Simulation summary

| compound | case | functional | remark | result |
|---|---|---|---|---|
| Zn substituting for Cu at the Σ5 (210)[001] symmetric tilt grain boundary in fcc Cu | one Zn atom per 0.14 nm² of boundary, pulled along its normal at 0 K with the lateral lattice held, 30-site bicrystal 3.6 Å across at its narrowest with boundaries 12 Å apart, strain counted from the clean bicrystal's length, tension positive | RPBE | - | normal stress (at 0% strain) -1.7 GPa; normal stress (at 3% strain) 2.3 GPa; normal stress (at 6% strain) 5.7 GPa; normal stress (at 9% strain) 8.6 GPa; normal stress (at 12% strain) 11.0 GPa; normal stress (at 15% strain) 12.6 GPa |
| a perfect crystal of C11b MoSi2 | pulled normal to (112) at 0 K with the lateral lattice held and no shear, in its smallest cell, which allows no slip, tension positive | DFT (r2SCAN) | - | normal stress (at 15.75% strain) 36.9 GPa; normal stress (at 16.5% strain) 36.7 GPa; normal stress (at 18% strain) 35.8 GPa; normal stress (at 21% strain) 31.5 GPa; normal stress (at 24% strain) 27.2 GPa |
| Σ11 (332)[1-10] symmetric tilt grain boundary in bcc Mo | tension ⊥ GB, T = 0 K, fixed lateral cell, 38-site bicrystal, min. width 4.5 Å, GB–GB distance 13 Å, E_cut 450 eV, ε vs. clean bicrystal length, tension > 0 | DFT-PBEsol | - | normal stress (at 0% strain) -0.3 GPa; normal stress (at 3% strain) 9.5 GPa; normal stress (at 6% strain) 17.3 GPa; normal stress (at 9% strain) 23.3 GPa; normal stress (at 12% strain) 27.6 GPa; normal stress (at 15% strain) 29.7 GPa |
| ideal IrAl crystal with the CsCl structure | uniaxial extension normal to (112), 0 K, transverse dimensions held constant, no shearing, minimal periodic cell forbids slip, + = tension | RPBE | - | normal stress (at 0% strain) 0.1 GPa; normal stress (at 3% strain) 9.2 GPa; normal stress (at 6% strain) 15.9 GPa; normal stress (at 9% strain) 20.9 GPa; normal stress (at 12% strain) 24.3 GPa; normal stress (at 15% strain) 26.4 GPa |
| perfect crystal of fluorite CoSi2 | uniaxial extension normal to (111), 0 K, transverse dimensions held constant, no shearing, minimal periodic cell forbids slip, + = tension | DFT-PBEsol | - | normal stress (at 0% strain) 0.3 GPa; normal stress (at 3% strain) 8.8 GPa; normal stress (at 6% strain) 15.4 GPa; normal stress (at 9% strain) 18.8 GPa; normal stress (at 12% strain) 21.7 GPa; normal stress (at 15% strain) 25.1 GPa |
| Σ7 (321)[-111] symmetric tilt grain boundary in fcc Al | tension ⊥ GB, T = 0 K, fixed lateral cell, 52-site bicrystal, min. width 4.9 Å, GB–GB distance 14 Å, E_cut 450 eV, ε vs. clean bicrystal length, tension > 0 | DFT (r2SCAN) | not fully relaxed | normal stress (at 21% strain) 6.0 GPa; normal stress (at 24% strain) 6.3 GPa |